Calculated properties

compound	symmetry	case	theory	work function [eV]
(112̄0)-oriented Fe5 Si1 surface	P3̄m1	3.9 Å film	r²SCAN	4.8